[rev-vdW-DF2] SiH3Cl on a tetragonal MoSi2(110) surface terminated by both Mo and Si atoms (remark: this method missed its lab check on binding energies): adsorption Gibbs free energy ΔG_ads(T, p) at T = 200 °C and p = 10 Pa, harmonic approximation = -0.40 eV, adsorption Gibbs free energy ΔG_ads(T, p) at T = 300 °C and p = 10 Pa, harmonic approximation = -0.16 eV, adsorption Gibbs free energy ΔG_ads(T, p) at T = 400 °C and p = 10 Pa, harmonic approximation = 0.08 eV
[rev-vdW-DF2] BH2N(C(CH3)(NCH3))(CH3) adsorbed on the Cu(111) surface (remark: this method missed its lab check on binding energies): adsorption Gibbs free energy ΔG_ads(T, p) at T = 200 °C and p = 10 Pa, harmonic approximation = 0.30 eV, adsorption Gibbs free energy ΔG_ads(T, p) at T = 300 °C and p = 10 Pa, harmonic approximation = 0.60 eV, adsorption Gibbs free energy ΔG_ads(T, p) at T = 400 °C and p = 10 Pa, harmonic approximation = 0.90 eV
[optB88-vdW//rev-vdW-DF2] SiCl4 adsorbed on Si/Ti-terminated Ti5Si3(0001) (remark: the same calculation in rev-vdW-DF2 missed its lab check on binding energies; the program warned about an electronic state; some starts fell apart, so it may be short-lived): adsorption Gibbs free energy ΔG_ads(T, p) at T = 200 °C and p = 10 Pa, harmonic approximation = -1.13 eV, adsorption Gibbs free energy ΔG_ads(T, p) at T = 300 °C and p = 10 Pa, harmonic approximation = -0.89 eV, adsorption Gibbs free energy ΔG_ads(T, p) at T = 400 °C and p = 10 Pa, harmonic approximation = -0.65 eV
[RPBE//rev-vdW-DF2] adsorbed SiCl2 on Co/Si-terminated CoSi(100) (remark: the same calculation in rev-vdW-DF2 missed its lab check on binding energies): adsorption Gibbs free energy ΔG_ads(T, p) at T = 200 °C and p = 10 Pa, harmonic approximation = -0.23 eV, adsorption Gibbs free energy ΔG_ads(T, p) at T = 300 °C and p = 10 Pa, harmonic approximation = 0.03 eV, adsorption Gibbs free energy ΔG_ads(T, p) at T = 400 °C and p = 10 Pa, harmonic approximation = 0.29 eV
[rev-vdW-DF2] TiCpCl3 adsorbed on Al-terminated Al3Ti(110) (remark: this method missed its lab check on binding energies): adsorption Gibbs free energy ΔG_ads(T, p) at T = 200 °C and p = 10 Pa, harmonic approximation = 0.36 eV, adsorption Gibbs free energy ΔG_ads(T, p) at T = 300 °C and p = 10 Pa, harmonic approximation = 0.62 eV, adsorption Gibbs free energy ΔG_ads(T, p) at T = 400 °C and p = 10 Pa, harmonic approximation = 0.87 eV
[rev-vdW-DF2] HCHO_ads on iridium (211) (remark: this method missed its lab check on binding energies): adsorption Gibbs free energy ΔG_ads(T, p) at T = 200 °C and p = 10 Pa, harmonic approximation = -0.53 eV, adsorption Gibbs free energy ΔG_ads(T, p) at T = 300 °C and p = 10 Pa, harmonic approximation = -0.27 eV, adsorption Gibbs free energy ΔG_ads(T, p) at T = 400 °C and p = 10 Pa, harmonic approximation = -0.02 eV
[optB88-vdW//rev-vdW-DF2] cyclo[C(CH2CH3)CH2CH2CHCHCH] adsorbed on Ru(0001) (remark: the same calculation in rev-vdW-DF2 missed its lab check on binding energies): adsorption Gibbs free energy ΔG_ads(T, p) at T = 200 °C and p = 10 Pa, harmonic approximation = -0.98 eV, adsorption Gibbs free energy ΔG_ads(T, p) at T = 300 °C and p = 10 Pa, harmonic approximation = -0.69 eV, adsorption Gibbs free energy ΔG_ads(T, p) at T = 400 °C and p = 10 Pa, harmonic approximation = -0.40 eV
[rev-vdW-DF2] CpH adsorbed on Al/Rh-terminated RhAl(110) (remark: this method missed its lab check on binding energies): adsorption Gibbs free energy ΔG_ads(T, p) at T = 200 °C and p = 10 Pa, harmonic approximation = -0.29 eV, adsorption Gibbs free energy ΔG_ads(T, p) at T = 300 °C and p = 10 Pa, harmonic approximation = -0.01 eV, adsorption Gibbs free energy ΔG_ads(T, p) at T = 400 °C and p = 10 Pa, harmonic approximation = 0.27 eV
[rev-vdW-DF2] AlCp adsorbed on Al/Co-terminated CoAl(110) (remark: this method missed its lab check on binding energies): adsorption Gibbs free energy ΔG_ads(T, p) at T = 200 °C and p = 10 Pa, harmonic approximation = -1.76 eV, adsorption Gibbs free energy ΔG_ads(T, p) at T = 300 °C and p = 10 Pa, harmonic approximation = -1.52 eV, adsorption Gibbs free energy ΔG_ads(T, p) at T = 400 °C and p = 10 Pa, harmonic approximation = -1.28 eV
[optB88-vdW//rev-vdW-DF2] AlHCl2_ads on cobalt (0001) (remark: the same calculation in rev-vdW-DF2 missed its lab check on binding energies; a bond is so stretched that an adsorbate may be little more than its pieces; some starts fell apart, so it may be short-lived): adsorption Gibbs free energy ΔG_ads(T, p) at T = 200 °C and p = 10 Pa, harmonic approximation = -0.50 eV, adsorption Gibbs free energy ΔG_ads(T, p) at T = 300 °C and p = 10 Pa, harmonic approximation = -0.26 eV, adsorption Gibbs free energy ΔG_ads(T, p) at T = 400 °C and p = 10 Pa, harmonic approximation = -0.01 eV
[optB88-vdW//rev-vdW-DF2] SiBr3N(CH3)2 adsorbed on Si-terminated tetragonal WSi2(112) (remark: the same calculation in rev-vdW-DF2 missed its lab check on binding energies): adsorption Gibbs free energy ΔG_ads(T, p) at T = 200 °C and p = 10 Pa, harmonic approximation = 0.38 eV, adsorption Gibbs free energy ΔG_ads(T, p) at T = 300 °C and p = 10 Pa, harmonic approximation = 0.69 eV, adsorption Gibbs free energy ΔG_ads(T, p) at T = 400 °C and p = 10 Pa, harmonic approximation = 0.98 eV
[RPBE//rev-vdW-DF2] PtF5_ads on platinum (111) (remark: the same calculation in rev-vdW-DF2 missed its lab check on binding energies): adsorption Gibbs free energy ΔG_ads(T, p) at T = 200 °C and p = 10 Pa, harmonic approximation = -0.82 eV, adsorption Gibbs free energy ΔG_ads(T, p) at T = 300 °C and p = 10 Pa, harmonic approximation = -0.54 eV, adsorption Gibbs free energy ΔG_ads(T, p) at T = 400 °C and p = 10 Pa, harmonic approximation = -0.26 eV
[rev-vdW-DF2] CH3NCH2 on Ru/Si-terminated RuSi(110) (CsCl prototype) (remark: this method missed its lab check on binding energies): adsorption Gibbs free energy ΔG_ads(T, p) at T = 200 °C and p = 10 Pa, harmonic approximation = 0.13 eV, adsorption Gibbs free energy ΔG_ads(T, p) at T = 300 °C and p = 10 Pa, harmonic approximation = 0.41 eV, adsorption Gibbs free energy ΔG_ads(T, p) at T = 400 °C and p = 10 Pa, harmonic approximation = 0.69 eV
[r²SCAN+rVV10//rev-vdW-DF2] ZrBr4 adsorbed on Si-terminated ZrSi2(021) (axes c < a < b) (remark: the same calculation in rev-vdW-DF2 missed its lab check on binding energies): adsorption Gibbs free energy ΔG_ads(T, p) at T = 200 °C and p = 10 Pa, harmonic approximation = -0.34 eV, adsorption Gibbs free energy ΔG_ads(T, p) at T = 300 °C and p = 10 Pa, harmonic approximation = -0.06 eV, adsorption Gibbs free energy ΔG_ads(T, p) at T = 400 °C and p = 10 Pa, harmonic approximation = 0.21 eV
[RPBE//rev-vdW-DF2] AlClI2 adsorbed on Al/Ir-terminated IrAl(110) (remark: the same calculation in rev-vdW-DF2 missed its lab check on binding energies): adsorption Gibbs free energy ΔG_ads(T, p) at T = 200 °C and p = 10 Pa, harmonic approximation = -0.62 eV, adsorption Gibbs free energy ΔG_ads(T, p) at T = 300 °C and p = 10 Pa, harmonic approximation = -0.35 eV, adsorption Gibbs free energy ΔG_ads(T, p) at T = 400 °C and p = 10 Pa, harmonic approximation = -0.08 eV
[r²SCAN+rVV10//rev-vdW-DF2] Ti(CH3)Cl3 adsorbed on N/Ti-terminated TiN(100) (remark: the same calculation in rev-vdW-DF2 missed its lab check on binding energies): adsorption Gibbs free energy ΔG_ads(T, p) at T = 200 °C and p = 10 Pa, harmonic approximation = -2.41 eV, adsorption Gibbs free energy ΔG_ads(T, p) at T = 300 °C and p = 10 Pa, harmonic approximation = -2.11 eV, adsorption Gibbs free energy ΔG_ads(T, p) at T = 400 °C and p = 10 Pa, harmonic approximation = -1.81 eV
[r²SCAN+rVV10//rev-vdW-DF2] HF adspecies on the Si termination of TaSi2(10-12) (remark: the same calculation in rev-vdW-DF2 missed its lab check on binding energies): adsorption Gibbs free energy ΔG_ads(T, p) at T = 200 °C and p = 10 Pa, harmonic approximation = 0.69 eV, adsorption Gibbs free energy ΔG_ads(T, p) at T = 300 °C and p = 10 Pa, harmonic approximation = 0.87 eV, adsorption Gibbs free energy ΔG_ads(T, p) at T = 400 °C and p = 10 Pa, harmonic approximation = 1.05 eV
[rev-vdW-DF2] CH3CCCCH_ads on molybdenum (110) (remark: this method missed its lab check on binding energies): adsorption Gibbs free energy ΔG_ads(T, p) at T = 200 °C and p = 10 Pa, harmonic approximation = -4.23 eV, adsorption Gibbs free energy ΔG_ads(T, p) at T = 300 °C and p = 10 Pa, harmonic approximation = -3.93 eV, adsorption Gibbs free energy ΔG_ads(T, p) at T = 400 °C and p = 10 Pa, harmonic approximation = -3.63 eV
[optB88-vdW//rev-vdW-DF2] CH3CH2NHCH3 adsorbed on Ni(111) (remark: the same calculation in rev-vdW-DF2 missed its lab check on binding energies): adsorption Gibbs free energy ΔG_ads(T, p) at T = 200 °C and p = 10 Pa, harmonic approximation = 0.04 eV, adsorption Gibbs free energy ΔG_ads(T, p) at T = 300 °C and p = 10 Pa, harmonic approximation = 0.31 eV, adsorption Gibbs free energy ΔG_ads(T, p) at T = 400 °C and p = 10 Pa, harmonic approximation = 0.57 eV
[optB88-vdW//rev-vdW-DF2] adsorbed CH3N(CH3)CH2C(CH3)O on Al/Ni-terminated NiAl(110) (remark: the same calculation in rev-vdW-DF2 missed its lab check on binding energies): adsorption Gibbs free energy ΔG_ads(T, p) at T = 200 °C and p = 10 Pa, harmonic approximation = -0.08 eV, adsorption Gibbs free energy ΔG_ads(T, p) at T = 300 °C and p = 10 Pa, harmonic approximation = 0.25 eV, adsorption Gibbs free energy ΔG_ads(T, p) at T = 400 °C and p = 10 Pa, harmonic approximation = 0.57 eV
[r²SCAN+rVV10//rev-vdW-DF2] Sc(acac)3 adsorbed on Sc/Si-terminated ScSi(010) (axes c < a < b), acac: acetylacetonate (remark: the same calculation in rev-vdW-DF2 missed its lab check on binding energies; the program warned about an electronic state): adsorption Gibbs free energy ΔG_ads(T, p) at T = 200 °C and p = 10 Pa, harmonic approximation = -3.91 eV, adsorption Gibbs free energy ΔG_ads(T, p) at T = 300 °C and p = 10 Pa, harmonic approximation = -3.53 eV, adsorption Gibbs free energy ΔG_ads(T, p) at T = 400 °C and p = 10 Pa, harmonic approximation = -3.16 eV
[r²SCAN+rVV10//rev-vdW-DF2] Al(C2H5)3 adsorbed on an aluminum-terminated γ-TiAl(110) slab (remark: the same calculation in rev-vdW-DF2 missed its lab check on binding energies; some starts fell apart, so it may be short-lived; the slab's lower magnetic state isn't used): adsorption Gibbs free energy ΔG_ads(T, p) at T = 200 °C and p = 10 Pa, harmonic approximation = 0.13 eV, adsorption Gibbs free energy ΔG_ads(T, p) at T = 300 °C and p = 10 Pa, harmonic approximation = 0.43 eV, adsorption Gibbs free energy ΔG_ads(T, p) at T = 400 °C and p = 10 Pa, harmonic approximation = 0.73 eV
[r²SCAN+rVV10//rev-vdW-DF2] CH3Cl adspecies on the Si termination of Mo3Si(110) (remark: the same calculation in rev-vdW-DF2 missed its lab check on binding energies): adsorption Gibbs free energy ΔG_ads(T, p) at T = 200 °C and p = 10 Pa, harmonic approximation = 0.54 eV, adsorption Gibbs free energy ΔG_ads(T, p) at T = 300 °C and p = 10 Pa, harmonic approximation = 0.76 eV, adsorption Gibbs free energy ΔG_ads(T, p) at T = 400 °C and p = 10 Pa, harmonic approximation = 0.97 eV
[rev-vdW-DF2] adsorbed CH3NCH2 on Al/Sc-terminated Al3Sc(111) (remark: this method missed its lab check on binding energies): adsorption Gibbs free energy ΔG_ads(T, p) at T = 200 °C and p = 10 Pa, harmonic approximation = -0.70 eV, adsorption Gibbs free energy ΔG_ads(T, p) at T = 300 °C and p = 10 Pa, harmonic approximation = -0.43 eV, adsorption Gibbs free energy ΔG_ads(T, p) at T = 400 °C and p = 10 Pa, harmonic approximation = -0.16 eV
[RPBE//rev-vdW-DF2] atomic F adsorbed on Si-terminated C49-TiSi2(021) (axes a < c < b) (remark: the same calculation in rev-vdW-DF2 missed its lab check on binding energies): adsorption Gibbs free energy ΔG_ads(T, p) at T = 200 °C and p = 10 Pa, harmonic approximation = -3.67 eV, adsorption Gibbs free energy ΔG_ads(T, p) at T = 300 °C and p = 10 Pa, harmonic approximation = -3.46 eV, adsorption Gibbs free energy ΔG_ads(T, p) at T = 400 °C and p = 10 Pa, harmonic approximation = -3.25 eV
[rev-vdW-DF2] Rh(acac)3 adsorbed on Si-terminated MnP-type RhSi(011) (axes b < a < c), acac: acetylacetonate (remark: this method missed its lab check on binding energies): adsorption Gibbs free energy ΔG_ads(T, p) at T = 200 °C and p = 10 Pa, harmonic approximation = -0.03 eV, adsorption Gibbs free energy ΔG_ads(T, p) at T = 300 °C and p = 10 Pa, harmonic approximation = 0.32 eV, adsorption Gibbs free energy ΔG_ads(T, p) at T = 400 °C and p = 10 Pa, harmonic approximation = 0.67 eV
[optB88-vdW//rev-vdW-DF2] NH3_ads on rhodium (111) (remark: the same calculation in rev-vdW-DF2 missed its lab check on binding energies): adsorption Gibbs free energy ΔG_ads(T, p) at T = 200 °C and p = 10 Pa, harmonic approximation = 0.01 eV, adsorption Gibbs free energy ΔG_ads(T, p) at T = 300 °C and p = 10 Pa, harmonic approximation = 0.22 eV, adsorption Gibbs free energy ΔG_ads(T, p) at T = 400 °C and p = 10 Pa, harmonic approximation = 0.44 eV
[rev-vdW-DF2] ring species cyclo[CH2CH2CH2CH2CH2] adsorbed on Si-terminated PtSi(011), axes ordered b < a < c (remark: this method missed its lab check on binding energies): adsorption Gibbs free energy ΔG_ads(T, p) at T = 200 °C and p = 10 Pa, harmonic approximation = 0.72 eV, adsorption Gibbs free energy ΔG_ads(T, p) at T = 300 °C and p = 10 Pa, harmonic approximation = 0.95 eV, adsorption Gibbs free energy ΔG_ads(T, p) at T = 400 °C and p = 10 Pa, harmonic approximation = 1.18 eV
[rev-vdW-DF2] NiF2* on the Ni-terminated δ-Ni2Si(100) surface (axes b < a < c) (remark: this method missed its lab check on binding energies; a pose with a barely broken bond is lower; some starts fell apart, so it may be short-lived): adsorption Gibbs free energy ΔG_ads(T, p) at T = 200 °C and p = 10 Pa, harmonic approximation = -1.67 eV, adsorption Gibbs free energy ΔG_ads(T, p) at T = 300 °C and p = 10 Pa, harmonic approximation = -1.41 eV, adsorption Gibbs free energy ΔG_ads(T, p) at T = 400 °C and p = 10 Pa, harmonic approximation = -1.16 eV
[rev-vdW-DF2] C2H6 adspecies on the Si termination of NbSi2(10-12) (remark: this method missed its lab check on binding energies): adsorption Gibbs free energy ΔG_ads(T, p) at T = 200 °C and p = 10 Pa, harmonic approximation = 0.72 eV, adsorption Gibbs free energy ΔG_ads(T, p) at T = 300 °C and p = 10 Pa, harmonic approximation = 0.90 eV, adsorption Gibbs free energy ΔG_ads(T, p) at T = 400 °C and p = 10 Pa, harmonic approximation = 1.08 eV
[optB88-vdW//rev-vdW-DF2] CH3I adsorbed on Al-terminated RuAl(100) (remark: the same calculation in rev-vdW-DF2 missed its lab check on binding energies): adsorption Gibbs free energy ΔG_ads(T, p) at T = 200 °C and p = 10 Pa, harmonic approximation = 0.54 eV, adsorption Gibbs free energy ΔG_ads(T, p) at T = 300 °C and p = 10 Pa, harmonic approximation = 0.75 eV, adsorption Gibbs free energy ΔG_ads(T, p) at T = 400 °C and p = 10 Pa, harmonic approximation = 0.95 eV